DFT results

crystal & space group & case & functional & calculated bandgap [eV] \\
\hline
NbTaHf & Imma, #74 & in the HfTaW lattice & HISS+SOC & 0.00 \\
LaMn2Ge2N & Cmmm & -1% biaxial strain in the (001) plane & DFT (r2SCAN) & 0.00 \\
Hf2ZrS6 & P-31m & - & rev-vdW-DF2 & 0.83 \\
MoHfS3Te & P3m1, #156 & at a pressure of 2 GPa & r2SCAN+D3(BJ) & 0.00 \\